r2SCAN meta-GGA gives Cu2IrNiSc4 (R-3m, #166) a DOS(EF) (with SOC) of 0.57 per eV per atom and an atomisation energy per atom including spin-orbit effects of 4.90 eV per atom.

r2SCAN meta-GGA gives MnCrHf (Pm, #6) a DOS(EF) (with SOC) of 0.64 per eV per atom and an atomisation energy per atom including spin-orbit effects of 4.30 eV per atom.

r2SCAN meta-GGA gives Au6MgBa12 (Im-3, #204) a DOS(EF) (with SOC) of 0.91 per eV per atom.

r2SCAN meta-GGA predicts that Pt3PdHf2 (Pmc21, #26) has a DOS(EF) (with SOC) of 0.26 per eV per atom.

r2SCAN meta-GGA gives BiRhZr6 (Pm-3, #200) a DOS(EF) (with SOC) of 1.10 per eV per atom.

r²SCAN+rVV10 predicts that VU3Rb3S8 (R-3m, #166) has a DOS(EF) (with SOC) of 0.27 per eV per atom.

r2SCAN meta-GGA predicts that CoTaTi (Fddd, #70) has a DOS(EF) (with SOC) of 0.97 per eV per atom and an atomisation energy per atom including spin-orbit effects of 5.75 eV per atom.

r2SCAN meta-GGA gives LaIr4Zn (P-6m2) a DOS(EF) (with SOC) of 0.77 per eV per atom and an atomisation energy per atom including spin-orbit effects of 5.65 eV per atom.

r2SCAN meta-GGA predicts that Hf4Zn3Al (Pmm2) has a DOS(EF) (with SOC) of 0.65 per eV per atom and an atomisation energy per atom including spin-orbit effects of 4.29 eV per atom.

r2SCAN meta-GGA gives In2Ir2La5 (Cmce, #64) a DOS(EF) (with SOC) of 0.74 per eV per atom.

r²SCAN+rVV10 gives Zr3InTe6 (P21/m, #11) a DOS(EF) (with SOC) of 0.28 per eV per atom.

r2SCAN meta-GGA gives Sn3Pd4 (I4/mmm, #139) a DOS(EF) (with SOC) of 0.34 per eV per atom.